Calculated properties

With r2SCAN meta-GGA, we obtain for monoclinic mercury(II) molybdate (C2/c, monoclinic) a shear elastic modulus of 34 GPa and an E-modulus of 88 GPa. With r2SCAN meta-GGA, we obtain for Sc3RhAl3Si2 (P-62m) a shear elastic modulus of 87 GPa and an E-modulus of 210 GPa. Calculations on double perovskite Tb₂NiMnO₆ with r2SCAN+U yield a shear elastic modulus of 92 GPa and an E-modulus of 239 GPa. Calculations on monoclinic ordered K₀.₂₅Na₀.₇₅AlSiO₄ (P2₁, monoclinic) with r2SCAN+rVV10 yield a shear elastic modulus of 43 GPa and an E-modulus of 102 GPa. Experiment gives K0.25Na0.75AlSiO4 (nepheline, hexagonal, P63) a shear modulus of 33.2 GPa (298 K, Hill average from measured single-crystal stiffnesses, ultrasonic pulse). Calculations on hexagonal Y₅Sb₃ (P6₃/mcm, hexagonal) with r2SCAN meta-GGA yield a shear elastic modulus of 41 GPa and an E-modulus of 103 GPa. Calculations on trigonal Ti₄CrGe₃ (P3̄1m, trigonal) with r2SCAN meta-GGA yield a shear elastic modulus of 84 GPa and an E-modulus of 207 GPa. With r2SCAN+rVV10, we obtain for BiIn2Se4I (Pnma) a shear elastic modulus of 14 GPa and an E-modulus of 35 GPa. With r2SCAN meta-GGA, we obtain for orthorhombic TiFe₁₄Al (Cmmm, orthorhombic) a shear elastic modulus of 76 GPa and an E-modulus of 197 GPa. Calculations on rhombohedral ordered Hf₀.₈Ti₀.₂N (R3̄m, rhombohedral) with r2SCAN meta-GGA yield a shear elastic modulus of 170 GPa and an E-modulus of 424 GPa. With r2SCAN+rVV10, we obtain for Al2Te2Se (Imm2) a shear elastic modulus of 19 GPa and an E-modulus of 47 GPa. Calculations on tetragonal Fe₃Pt₄Cu (P4/mmm, tetragonal) with r2SCAN meta-GGA yield a shear elastic modulus of 82 GPa and an E-modulus of 218 GPa. With r2SCAN+U, we obtain for triclinic V₄O₅(PO₄)₂ (P1, triclinic) a shear elastic modulus of 74 GPa and an E-modulus of 182 GPa. Calculations on monoclinic Sr₃As₁₄ (P2₁/c, monoclinic) with r2SCAN meta-GGA yield a shear elastic modulus of 12 GPa and an E-modulus of 30 GPa. Calculations on perovskite thulium cobaltite with r2SCAN+U yield a shear elastic modulus of 117 GPa and an E-modulus of 301 GPa. With r2SCAN+U, we obtain for cubic ordered Mg₀.₅Zn₀.₅Fe₂O₄ (F4̄3m, cubic) a shear elastic modulus of 74 GPa and an E-modulus of 196 GPa. With r2SCAN+rVV10, we obtain for tetragonal Cs₄CrSe₄ (P4₂/nmc, tetragonal) a shear elastic modulus of 5 GPa and an E-modulus of 12 GPa. Calculations on monoclinic lithium nitridoborate with r2SCAN meta-GGA yield a shear elastic modulus of 37 GPa and an E-modulus of 94 GPa. With r2SCAN meta-GGA, we obtain for triclinic U₃O₈(OH)₂ (P1̄, triclinic) a shear elastic modulus of 27 GPa and an E-modulus of 70 GPa. Calculations on hexagonal LiHoGe (P6̄2m, hexagonal) with r2SCAN meta-GGA yield a shear elastic modulus of 53 GPa and an E-modulus of 126 GPa. With r2SCAN+rVV10, we obtain for wurtzite-stannite Cu₂MgSiSe₄ a shear elastic modulus of 25 GPa and an E-modulus of 67 GPa. Calculations on rhombohedral HfNb₂C₂ (R3̄m, rhombohedral) with r2SCAN meta-GGA yield a shear elastic modulus of 139 GPa and an E-modulus of 349 GPa. With r2SCAN meta-GGA, we obtain for Ba2Ru3O10 (C2/m) a shear elastic modulus of 23 GPa and an E-modulus of 62 GPa. Calculations on tetragonal Mn₆Fe₇ (I4/mmm, tetragonal) with r2SCAN meta-GGA yield a shear elastic modulus of 58 GPa and an E-modulus of 149 GPa. Calculations on cubic Mg₃SbN (Pm3̄m, cubic) with r2SCAN+rVV10 yield a shear elastic modulus of 70 GPa and an E-modulus of 166 GPa. Calculations on AgZnGaTe3 (Cm) with r2SCAN meta-GGA yield a shear elastic modulus of 20 GPa and an E-modulus of 52 GPa. Calculations on Hf2S3 (C2/m) with r2SCAN meta-GGA yield a shear elastic modulus of 55 GPa and an E-modulus of 137 GPa. With r2SCAN meta-GGA, we obtain for Be₃Al₂Si₆O₁₈ beryl a shear elastic modulus of 79 GPa and an E-modulus of 208 GPa. As measured, it has a shear modulus of 79.2 GPa (beryl, single crystal, 298 K). With r2SCAN meta-GGA, we obtain for Mn4Fe2Ga3 (P-3m1) a shear elastic modulus of 45 GPa and an E-modulus of 118 GPa. With DFT (PBEsol), we obtain for Y4GeS3 (R-3m) a shear elastic modulus of 50 GPa and an E-modulus of 127 GPa. With r2SCAN+U, we obtain for CoTe2O5 (Pnma) a shear elastic modulus of 24 GPa and an E-modulus of 62 GPa. With r2SCAN meta-GGA, we obtain for orthorhombic CaAgPO₄ (Cmcm, orthorhombic) a shear elastic modulus of 42 GPa and an E-modulus of 112 GPa. Calculations on trigonal RaMn₂Sb₂ (P3̄m1, trigonal) with r2SCAN meta-GGA yield a shear elastic modulus of 25 GPa and an E-modulus of 62 GPa.